DFT results

According to r2SCAN+rVV10, a shorted capacitor of polar (Pca21) ZrO2 (111) between Ru(0001) electrodes (6 cation planes thick, hcp Ru strained to fit the film, abrupt single-domain model, polarization counted from cubic fluorite) (remark: not checked against measurements) has an out-of-plane electric field in the film (negative if it opposes the polarization) of 1.5 MV/cm.
According to rev-vdW-DF2, the surface reaction C2H4(ads) + O(ads) → CH2CH(ads) + OH(ads) on Ir(211) (remark: this method missed its lab check) has an activation barrier from the separately adsorbed reactants of 1.71 eV.
At the r2SCAN+rVV10 level, polar orthorhombic (Pca21) Hf0.5Zr0.5O2 with Ca on 9.38% of the cation sites and compensating vacancies on 4.69% of the O sites (stress-free, one quasi-random Zr15Hf14Ca3O61 cell, uniform polarization reversal with oxygen crossing the cation planes, through Pbcm) (remark: this method missed its lab check; a more distorted form of the stress-free polar phase is lower; real films switch at far lower fields) shows an intrinsic coercive field from the path's steepest slope (forward) of 21.9 MV/cm and an intrinsic coercive field from the path's steepest slope (backward) of 18.5 MV/cm.
According to ωB97M-V with measured sublimation enthalpies, the reaction MoO2I2(g) + 2 SiH4(g) → Mo(s) + 2 SiO(g) + 4 H2(g) + 2 I(g) (remark: this method missed its lab check) has a reaction enthalpy at 298 K of 3.40 eV.